* rutile GeO2 (P42/mnm) containing 1.5×10²¹ cm⁻³ substitutional Sb on Ge sites (4.17% site fraction), periodically repeated neutral dopants, lattice constants fixed at the undoped r2SCAN values: DFT-r2SCAN (remark: not checked against measurements) ⟨Δa/a⟩ expected on full cell relaxation 0.688 %, c-axis strain εc for an unconstrained cell 0.838 %, stress-free strain perpendicular to c 0.613 %, doping-induced linear strain coefficient β (ε = βN) 4.61 Å^3, calculated band gap change due to dopant-induced lattice strain alone -0.294 eV
* SiO2/4H-SiC(11-20), C vacancy (charge 0; 0.8 Å into the 4H-SiC from the interface; nearest its centre are O at 0.4 Å, Si at 1.7 Å and Si at 1.9 Å) in a stack: PBEsol on HSE06 geometries (remark: atoms' shifts narrowly missed their lab check; one small model of the interface; atoms move off their sites) defect-induced initial-state Si 2p core-level shift for one atom 2.8 Å from the defect center -0.58 eV, defect-induced initial-state C 1s core-level shift for one atom 2.8 Å from the defect center -0.30 eV, defect-induced C 1s XPS binding energy shift in the initial-state approximation for the one atom of the lower-valued of 2 types located 3.0 Å from the center of the defect 0.00 eV, defect-induced C 1s BE shift without final-state effects (one atom 3.0 Å from the defect center, higher signed value of the 2 site types there) 0.17 eV, defect-induced initial-state O 1s core-level shift for one atom 3.1 Å from the defect center 0.00 eV, defect-induced C 1s XPS binding energy shift in the initial-state approximation for the one atom of the lower-valued of 2 types located 3.1 Å from the center of the defect -0.11 eV
* second intermediate in the aqueous cleavage of the Si-N bond of Si(OSiH3)2(NH2)-NHSiH3 (a cluster model of silicon oxynitride) by HF2⁻ with NH4⁺, 3 further explicit waters, etchant at 1 mol/L, its parts already together, associative path; at this point: adduct: ωB97M-V/SMD//B3LYP-D4 Si–N(leaving group) Wiberg bond index 0.62, intrinsic atomic orbital (IAO) charge on the Si center 1.82 e, charge of the departing N atom in the intrinsic atomic orbital basis -1.18 e
* ZrO2:Sn (Pca2₁, Sn on 6.25% of cation sites), on a (001) polar-phase template at +2% epitaxial strain, in its own energetically favored orientation, one Zr30Sn2O64 quasirandom configuration: r2SCAN+rVV10 (remark: not checked against measurements) smallest of the three pseudocubic lattice parameters 5.005 Å, bpc (apc ≤ bpc ≤ cpc) 5.158 Å, length of the longest pseudocubic cell edge 5.381 Å
* C-type scandium oxide, Gd incorporated on the Sc sublattice (Gd_Sc), Wyckoff 24d, CN = 6 (O), d_avg = 2.12 Å, μi = μi(elemental phase): rev-vdW-DF2 with HSE06 band edges (remark: the guest's 4f shell is frozen; not checked against measurements) E_form (EF at midgap) 0.90 eV, most stable charge state with the Fermi level at midgap 0.00 e
* amorphous In-Ga oxide (In:Ga = 1:2), O atom (bonded to 2 In and 2 Ga; 2.74 Å from the defect) at an O vacancy with one H 3.4 Å away (charge +1; as H on metal; the missing O was bonded to 1 In and 3 Ga; the metals nearest to the vacant site are Ga at 1.8 Å, Ga at 2.0 Å, Ga at 2.2 Å, In at 2.7 Å and Ga at 3.3 Å): DFT-r2SCAN (remark: such values missed their lab check; a learned potential made the glass) ¹⁷O quadrupolar coupling constant C_Q -2.10 MHz, electric field gradient asymmetry parameter 0.83
* niobium carbide (NbC) (Fm-3m), vacancy-mediated Ni diffusion, on the C sublattice, in a pair with one C vacancy: optB86b-vdW on r2SCAN geometries (remark: not checked against measurements) binding energy of the solute–vacancy pair (positive values mean binding) -0.05 eV
* zinc-blende ZnS(110), with one H2S for each top Zn, a third of them split into SH and H, reaction S-H* + TiCl4 → S-TiCl3* + HCl (first ligand exchange), 1.22 nm² cell: transition-state theory on r2SCAN+rVV10 (remark: this method missed its lab check on barriers; the reference surface relaxed to a lower form) common logarithm of the barrier-crossing frequency per free site, in s⁻¹, from the gas at 1 Torr and 100 °C -0.7, common logarithm of the barrier-crossing frequency per free site, in s⁻¹, from the gas at 1 Torr and 200 °C -0.4, common logarithm of the barrier-crossing frequency per free site, in s⁻¹, from the gas at 1 Torr and 300 °C -0.2, common logarithm of the barrier-crossing frequency per free site, in s⁻¹, from the gas at 1 Torr and 400 °C 0.0, log10 of the surface reaction rate constant in s⁻¹, starting from the adsorbed state, at 100 °C 3.5, log10 of the surface reaction rate constant in s⁻¹, starting from the adsorbed state, at 200 °C 5.3
* shorted thin-film capacitor of wurtzite-structured Al0.67Sc0.33N(0001) with Ti-terminated TiN(111) as top and bottom electrodes, 8 cation layers, zigzag-chain ordered alloy, rock-salt TiN lattice-matched to the film, abrupt monodomain, interfacial electrode metal plane at the top interface substituted by Mo, polarization directed toward the top interface: RPBE on r2SCAN+rVV10 geometries (remark: not checked against measurements; the electrode is strained by up to 5.6%) electric field in the film perpendicular to the interfaces (positive in the polarisation direction) 5.3 MV/cm
* hydroxyl-terminated monoclinic-phase ZrO2(001) carrying 7.5 bridging OH groups per nm², after 3.7 OH groups per nm² were each replaced by one F, reaction OH(surface) + HF(g) → F(surface) + H2O(g), surface area of 1.07 nm² per cell: HSE06//r2SCAN+rVV10 (remark: not checked against measurements) average ΔE of reaction over the coverage range from zero to the present coverage -0.49 eV, mean energy change of the reaction on going from 1.9 nm⁻² to this coverage -0.48 eV
* amorphous InGaZnO4 (cooled at 3 K/ps), In atom (bonded to 5 O; 3.16 Å from the defect) at an O vacancy (charge +2; the missing O was bonded to 1 In and 1 Ga; nearest metals In at 2.3 Å, Zn at 2.9 Å, Ga at 3.1 Å, In at 3.2 Å and In at 3.3 Å): DFT-r2SCAN (remark: not checked against measurements; a learned potential made the glass; includes a lasting rearrangement of the glass; without the cell's charged background, about 0.2 eV higher per unit of positive charge; with the core hole its sign may differ) In 1s BE shift (initial state only) vs. mean In BE of the defect-free film -0.34 eV, In 1s BE shift (initial state only, same atom, defective minus pristine) -0.07 eV
* amorphous In-Zn oxide (In:Zn = 2:1), In atom (bonded to 6 O; 3.79 Å from the defect) at an O vacancy holding one H (charge -1; as H on metal; the missing O was bonded to 3 In; nearest metals In at 1.8 Å, In at 2.1 Å, In at 2.7 Å, In at 3.5 Å and In at 3.6 Å): LAK on r2SCAN geometries (remark: such values missed their lab check, which had only other elements; a learned potential made the glass; it may ionize in a larger cell; metals trap two of the electrons, and in HSE06 such forms are almost never as stable as charge +1) ¹¹⁵In nuclear quadrupole coupling constant (C_Q) -125 MHz
* (0001) surface of AlN with an F : top-Al ratio of 3 : 4, reaction Al* + F* + Zn(C2H5)2(g) → Al(C2H5)* + ZnF(C2H5)(g) at a top Al atom (originally bonded to 3 N and 3 F), surface area of 1.33 nm² per cell: rev-vdW-DF2//r2SCAN+rVV10 (remark: not checked against measurements; the polar slab has an unscreened field) reaction energy of the ligand uptake step 0.56 eV
* CdI2-type hafnium disulfide, Bi incorporated on the S sublattice (Bi_S): DD-RSH-CAM (remark: a further charge may be stable; this method missed its lab check) most positive stable charge state 5 e, lowest thermodynamically stable charge state -1 e
* Rh (Fm-3m), H-N pair (interstitial H and interstitial N), 108-site supercell, 4.66 Å apart, sharing no host neighbours, H beside 6 Rh, N beside 6 Rh: DFT-r2SCAN (remark: not checked against measurements) Eb (positive if bound) -0.016 eV
* ordered Ga0.75Al0.25P (P-43m), Mo incorporated on the Al sublattice (Mo_Al), chemically ordered alloy: G0W0 from r2SCAN + r2SCAN relaxation energies (remark: less sure for a partly filled d or f shell; not converged with the cell's size; not checked against measurements) acceptor ionization energy (0/-) 1.73 eV